Relaxed structures from a DFT study of Al(CH3)2BrCl adsorbed on Al-terminated D023-ZrAl3(110)

They can include metastable forms and reference structures, such as a clean host or a free molecule. Learned potentials proposed many of the starting structures, and made any amorphous part.

A slab (Al67BrC2ClH6Zr18), relaxed in rev-vdW-DF2 with the first 48 atoms held:
95
Lattice="12.1265 0 0 -0.2084 12.1247 0 0 0 27.5" pbc="T T F"
Al 6.063 0 6
Al 0.993 1.01 6
Al 8.05 2.021 6
Al 2.979 3.031 6
Al 10.036 4.042 6
Al 4.966 5.052 6
Al -0.104 6.062 6
Al 6.952 7.073 6
Al 1.882 8.083 6
Al 8.938 9.094 6
Al 3.869 10.104 6
Al 10.925 11.114 6
Al 3.529 0.505 7.417
Zr 10.662 1.439 7.417
Zr 5.437 2.602 7.417
Al 0.444 3.537 7.417
Al 7.502 4.546 7.417
Zr 2.508 5.481 7.417
Zr 9.41 6.644 7.417
Al 4.416 7.579 7.417
Al 11.474 8.588 7.417
Zr 6.481 9.523 7.417
Zr 1.256 10.685 7.417
Al 8.389 11.62 7.417
Al 6.063 0 8.834
Al 0.993 1.01 8.834
Al 8.05 2.021 8.834
Al 2.979 3.031 8.834
Al 10.036 4.042 8.834
Al 4.966 5.052 8.834
Al -0.104 6.062 8.834
Al 6.952 7.073 8.834
Al 1.882 8.083 8.834
Al 8.938 9.094 8.834
Al 3.869 10.104 8.834
Al 10.925 11.114 8.834
Zr 3.451 0.581 10.25
Al 10.584 1.516 10.25
Al 5.515 2.525 10.25
Zr 0.522 3.46 10.25
Zr 7.423 4.623 10.25
Al 2.43 5.558 10.25
Al 9.488 6.567 10.25
Zr 4.495 7.502 10.25
Zr 11.396 8.665 10.25
Al 6.403 9.599 10.25
Al 1.334 10.608 10.25
Zr 8.467 11.543 10.25
Al 6.066 0.001 11.586
Al 8.05 2.02 11.587
Al 10.033 4.04 11.581
Al -0.103 6.065 11.581
Al 1.883 8.083 11.586
Al 3.867 10.102 11.586
Al 1.001 1.018 11.709
Al 2.972 3.023 11.709
Al 4.978 5.066 11.709
Al 6.939 7.06 11.72
Al 8.95 9.106 11.719
Al 10.911 11.102 11.708
Zr 10.66 1.438 13.049
Zr 5.443 2.604 13.043
Zr 2.508 5.484 13.046
Zr 9.423 6.629 13.042
Zr 6.466 9.537 13.044
Zr 1.254 10.679 13.041
Al 7.447 4.607 13.411
Al 4.474 7.528 13.408
Al 11.412 8.64 13.41
Al 8.439 11.563 13.407
Al 3.418 0.613 13.481
Al 0.559 3.422 13.509
Al 6.048 0.011 14.235
Al 8.05 2.022 14.236
Al 10.049 4.034 14.228
Al -0.097 6.049 14.226
Al 1.88 8.083 14.235
Al 3.856 10.118 14.235
Al 4.995 5.086 14.502
Al 6.947 7.069 14.526
Al 8.941 9.098 14.525
Al 10.889 11.082 14.499
Al 0.951 0.95 14.662
Al 3.035 3.076 14.66
H -0.063 3.988 16.534
Cl 0.941 0.593 17.035
Br 3.37 3.153 17.207
C 11.981 3.819 17.621
H 10.961 3.45 17.823
H -0.038 4.797 18.117
Al 1.207 2.543 18.233
C 1.566 2.027 20.081
H 2.377 1.287 20.154
H 0.671 1.587 20.549
H 1.856 2.899 20.689

A slab (Al67BrC2ClH6Zr18), relaxed in rev-vdW-DF2 with the first 48 atoms held:
95
Lattice="12.1265 0 0 -0.2084 12.1247 0 0 0 27.5" pbc="T T F"
Al 6.063 0 6
Al 0.993 1.01 6
Al 8.05 2.021 6
Al 2.979 3.031 6
Al 10.036 4.042 6
Al 4.966 5.052 6
Al -0.104 6.062 6
Al 6.952 7.073 6
Al 1.882 8.083 6
Al 8.938 9.094 6
Al 3.869 10.104 6
Al 10.925 11.114 6
Al 3.529 0.505 7.417
Zr 10.662 1.439 7.417
Zr 5.437 2.602 7.417
Al 0.444 3.537 7.417
Al 7.502 4.546 7.417
Zr 2.508 5.481 7.417
Zr 9.41 6.644 7.417
Al 4.416 7.579 7.417
Al 11.474 8.588 7.417
Zr 6.481 9.523 7.417
Zr 1.256 10.685 7.417
Al 8.389 11.62 7.417
Al 6.063 0 8.834
Al 0.993 1.01 8.834
Al 8.05 2.021 8.834
Al 2.979 3.031 8.834
Al 10.036 4.042 8.834
Al 4.966 5.052 8.834
Al -0.104 6.062 8.834
Al 6.952 7.073 8.834
Al 1.882 8.083 8.834
Al 8.938 9.094 8.834
Al 3.869 10.104 8.834
Al 10.925 11.114 8.834
Zr 3.451 0.581 10.25
Al 10.584 1.516 10.25
Al 5.515 2.525 10.25
Zr 0.522 3.46 10.25
Zr 7.423 4.623 10.25
Al 2.43 5.558 10.25
Al 9.488 6.567 10.25
Zr 4.495 7.502 10.25
Zr 11.396 8.665 10.25
Al 6.403 9.599 10.25
Al 1.334 10.608 10.25
Zr 8.467 11.543 10.25
Al 6.063 0.004 11.581
Al 8.046 2.021 11.581
Al 10.036 4.042 11.586
Al -0.101 6.063 11.586
Al 1.881 8.079 11.586
Al 3.868 10.104 11.586
Al 0.991 1.008 11.69
Al 2.967 3.019 11.707
Al 4.978 5.064 11.706
Al 6.955 7.075 11.688
Al 8.957 9.112 11.722
Al 10.907 11.095 11.722
Zr 10.64 1.448 13.04
Zr 2.51 5.479 13.042
Zr 9.432 6.634 13.041
Zr 6.472 9.544 13.04
Zr 1.266 10.663 13.041
Zr 5.431 2.607 13.052
Al 3.443 0.592 13.445
Al 0.531 3.455 13.433
Al 7.415 4.628 13.435
Al 4.5 7.494 13.429
Al 11.42 8.641 13.417
Al 8.446 11.564 13.423
Al 6.051 0.011 14.227
Al 8.037 2.034 14.227
Al 10.036 4.041 14.233
Al -0.086 6.047 14.236
Al 1.898 8.066 14.237
Al 3.869 10.104 14.233
Al 0.953 0.971 14.465
Al 6.99 7.111 14.464
Al 8.958 9.11 14.539
Al 10.908 11.094 14.538
Al 2.984 3.042 14.627
Al 4.959 5.048 14.617
H 6.03 1.935 16.709
Cl 2.607 2.877 16.993
Br 5.18 5.459 17.144
C 5.853 1.977 17.795
H 5.533 0.973 18.122
Al 4.509 3.325 18.235
H 6.817 2.196 18.283
C 3.879 3.817 20.017
H 3.115 4.607 19.982
H 3.438 2.948 20.532
H 4.708 4.182 20.644

A slab (Al67BrC2ClH6Zr18), relaxed in rev-vdW-DF2 with the first 48 atoms held:
95
Lattice="12.1265 0 0 -0.2084 12.1247 0 0 0 27.5" pbc="T T F"
Al 6.063 0 6
Al 0.993 1.01 6
Al 8.05 2.021 6
Al 2.979 3.031 6
Al 10.036 4.042 6
Al 4.966 5.052 6
Al -0.104 6.062 6
Al 6.952 7.073 6
Al 1.882 8.083 6
Al 8.938 9.094 6
Al 3.869 10.104 6
Al 10.925 11.114 6
Al 3.529 0.505 7.417
Zr 10.662 1.439 7.417
Zr 5.437 2.602 7.417
Al 0.444 3.537 7.417
Al 7.502 4.546 7.417
Zr 2.508 5.481 7.417
Zr 9.41 6.644 7.417
Al 4.416 7.579 7.417
Al 11.474 8.588 7.417
Zr 6.481 9.523 7.417
Zr 1.256 10.685 7.417
Al 8.389 11.62 7.417
Al 6.063 0 8.834
Al 0.993 1.01 8.834
Al 8.05 2.021 8.834
Al 2.979 3.031 8.834
Al 10.036 4.042 8.834
Al 4.966 5.052 8.834
Al -0.104 6.062 8.834
Al 6.952 7.073 8.834
Al 1.882 8.083 8.834
Al 8.938 9.094 8.834
Al 3.869 10.104 8.834
Al 10.925 11.114 8.834
Zr 3.451 0.581 10.25
Al 10.584 1.516 10.25
Al 5.515 2.525 10.25
Zr 0.522 3.46 10.25
Zr 7.423 4.623 10.25
Al 2.43 5.558 10.25
Al 9.488 6.567 10.25
Zr 4.495 7.502 10.25
Zr 11.396 8.665 10.25
Al 6.403 9.599 10.25
Al 1.334 10.608 10.25
Zr 8.467 11.543 10.25
Al 8.05 2.02 11.586
Al 10.037 4.045 11.586
Al 12.019 6.061 11.586
Al 1.882 8.083 11.586
Al 3.872 10.104 11.581
Al 5.855 12.121 11.581
Al 1.011 1.029 11.722
Al 2.961 3.013 11.722
Al 4.963 5.05 11.69
Al 6.94 7.06 11.707
Al 8.95 9.106 11.706
Al 10.927 11.117 11.688
Zr 10.652 1.461 13.041
Zr 5.446 2.58 13.04
Zr 2.486 5.491 13.042
Zr 9.409 6.645 13.041
Zr 1.278 10.677 13.04
Zr 6.486 9.517 13.052
Al 3.472 0.561 13.423
Al 0.498 3.484 13.417
Al 7.418 4.632 13.432
Al 4.506 7.495 13.446
Al 11.388 8.669 13.427
Al 8.473 11.535 13.436
Al 8.05 2.021 14.233
Al 10.021 4.059 14.236
Al 12.005 6.077 14.237
Al 1.882 8.083 14.233
Al 3.881 10.091 14.228
Al 5.868 12.112 14.228
Al 1.01 1.03 14.539
Al 2.96 3.014 14.538
Al 4.927 5.011 14.464
Al 10.963 11.153 14.464
Al 6.963 7.078 14.626
Al 8.935 9.086 14.616
H 5.822 10.101 16.734
Cl 6.811 6.691 16.991
Br 9.354 9.306 17.141
C 5.869 9.915 17.819
H 4.871 9.576 18.144
Al 7.241 8.591 18.243
H 6.072 10.879 18.315
H 8.56 7.199 19.962
C 7.761 7.953 20.014
H 6.904 7.496 20.535
H 8.123 8.78 20.644

A slab (Al67BrC2ClH6Zr18), relaxed in rev-vdW-DF2 with the first 48 atoms held:
95
Lattice="12.1265 0 0 -0.2084 12.1247 0 0 0 27.5" pbc="T T F"
Al 6.063 0 6
Al 0.993 1.01 6
Al 8.05 2.021 6
Al 2.979 3.031 6
Al 10.036 4.042 6
Al 4.966 5.052 6
Al -0.104 6.062 6
Al 6.952 7.073 6
Al 1.882 8.083 6
Al 8.938 9.094 6
Al 3.869 10.104 6
Al 10.925 11.114 6
Al 3.529 0.505 7.417
Zr 10.662 1.439 7.417
Zr 5.437 2.602 7.417
Al 0.444 3.537 7.417
Al 7.502 4.546 7.417
Zr 2.508 5.481 7.417
Zr 9.41 6.644 7.417
Al 4.416 7.579 7.417
Al 11.474 8.588 7.417
Zr 6.481 9.523 7.417
Zr 1.256 10.685 7.417
Al 8.389 11.62 7.417
Al 6.063 0 8.834
Al 0.993 1.01 8.834
Al 8.05 2.021 8.834
Al 2.979 3.031 8.834
Al 10.036 4.042 8.834
Al 4.966 5.052 8.834
Al -0.104 6.062 8.834
Al 6.952 7.073 8.834
Al 1.882 8.083 8.834
Al 8.938 9.094 8.834
Al 3.869 10.104 8.834
Al 10.925 11.114 8.834
Zr 3.451 0.581 10.25
Al 10.584 1.516 10.25
Al 5.515 2.525 10.25
Zr 0.522 3.46 10.25
Zr 7.423 4.623 10.25
Al 2.43 5.558 10.25
Al 9.488 6.567 10.25
Zr 4.495 7.502 10.25
Zr 11.396 8.665 10.25
Al 6.403 9.599 10.25
Al 1.334 10.608 10.25
Zr 8.467 11.543 10.25
Al 8.047 2.019 11.565
Al 10.035 4.04 11.62
Al 12.02 6.069 11.568
Al 1.883 8.09 11.583
Al 3.866 10.104 11.587
Al 5.855 12.12 11.584
Al 1.003 1.025 11.709
Al 2.981 3.031 11.691
Al 4.987 5.07 11.721
Al 6.943 7.055 11.722
Al 8.95 9.101 11.716
Al 10.914 11.101 11.711
Zr 10.648 1.437 13.024
Zr 5.45 2.591 13.042
Zr 2.503 5.503 13.032
Zr 9.425 6.63 13.048
Zr 6.467 9.524 13.045
Zr 1.253 10.693 13.06
Al 0.498 3.47 13.412
Al 7.476 4.584 13.44
Al 4.481 7.518 13.424
Al 11.409 8.655 13.413
Al 8.447 11.545 13.405
Al 3.425 0.596 13.478
Al 8.056 1.993 14.203
Al -0.101 6.077 14.203
Al 1.882 8.096 14.233
Al 3.862 10.115 14.236
Al 5.844 12.118 14.229
Al 10.07 4.019 14.396
Al 2.998 3.074 14.474
Al 4.984 5.063 14.537
Al 6.95 7.049 14.539
Al 8.943 9.09 14.528
Al 10.901 11.108 14.516
Al 0.935 1.038 14.642
H 1.408 4.903 16.59
Cl 10.026 3.79 16.82
Br 0.853 1.295 17.189
C 1.089 4.872 17.644
H 0.645 5.853 17.884
Al 11.956 3.429 18.037
H 2.002 4.766 18.255
H 10.603 2.068 19.756
C 11.308 2.912 19.805
H 10.786 3.752 20.29
H 0.012 2.614 20.463

A slab (Al67BrC2ClH6Zr18), relaxed in rev-vdW-DF2 with the first 48 atoms held:
95
Lattice="12.1265 0 0 -0.2084 12.1247 0 0 0 27.5" pbc="T T F"
Al 6.063 0 6
Al 0.993 1.01 6
Al 8.05 2.021 6
Al 2.979 3.031 6
Al 10.036 4.042 6
Al 4.966 5.052 6
Al -0.104 6.062 6
Al 6.952 7.073 6
Al 1.882 8.083 6
Al 8.938 9.094 6
Al 3.869 10.104 6
Al 10.925 11.114 6
Al 3.529 0.505 7.417
Zr 10.662 1.439 7.417
Zr 5.437 2.602 7.417
Al 0.444 3.537 7.417
Al 7.502 4.546 7.417
Zr 2.508 5.481 7.417
Zr 9.41 6.644 7.417
Al 4.416 7.579 7.417
Al 11.474 8.588 7.417
Zr 6.481 9.523 7.417
Zr 1.256 10.685 7.417
Al 8.389 11.62 7.417
Al 6.063 0 8.834
Al 0.993 1.01 8.834
Al 8.05 2.021 8.834
Al 2.979 3.031 8.834
Al 10.036 4.042 8.834
Al 4.966 5.052 8.834
Al -0.104 6.062 8.834
Al 6.952 7.073 8.834
Al 1.882 8.083 8.834
Al 8.938 9.094 8.834
Al 3.869 10.104 8.834
Al 10.925 11.114 8.834
Zr 3.451 0.581 10.25
Al 10.584 1.516 10.25
Al 5.515 2.525 10.25
Zr 0.522 3.46 10.25
Zr 7.423 4.623 10.25
Al 2.43 5.558 10.25
Al 9.488 6.567 10.25
Zr 4.495 7.502 10.25
Zr 11.396 8.665 10.25
Al 6.403 9.599 10.25
Al 1.334 10.608 10.25
Zr 8.467 11.543 10.25
Al 8.048 2.023 11.617
Al 10.04 4.04 11.567
Al -0.098 6.062 11.584
Al 1.88 8.08 11.586
Al 3.864 10.105 11.585
Al 5.853 12.123 11.569
Al 1 1.022 11.717
Al 2.966 3.022 11.707
Al 4.98 5.063 11.709
Al 6.953 7.073 11.691
Al 8.956 9.114 11.721
Al 10.908 11.106 11.722
Zr 10.645 1.456 13.047
Zr 5.434 2.588 13.023
Zr 9.432 6.637 13.037
Zr 6.47 9.535 13.044
Zr 1.259 10.672 13.044
Zr 2.513 5.48 13.058
Al 3.454 0.561 13.402
Al 0.508 3.476 13.409
Al 7.432 4.597 13.399
Al 11.413 8.653 13.425
Al 8.432 11.59 13.439
Al 4.515 7.469 13.491
Al 6.04 0.006 14.209
Al 10.049 4.05 14.207
Al -0.089 6.066 14.235
Al 1.896 8.078 14.236
Al 3.864 10.095 14.232
Al 8.015 2.043 14.386
Al 0.989 1.016 14.526
Al 2.966 3.008 14.505
Al 7.004 7.091 14.475
Al 8.951 9.115 14.538
Al 10.904 11.114 14.54
Al 4.986 4.975 14.644
H 4.562 1.442 16.602
Br 8.115 2.341 16.97
Cl 5.402 5.043 16.998
C 4.627 1.696 17.672
H 3.629 2.037 17.996
Al 5.994 3.044 18.053
H 4.85 0.766 18.221
C 6.551 3.647 19.826
H 7.331 4.421 19.773
H 6.953 2.811 20.42
H 5.7 4.069 20.384
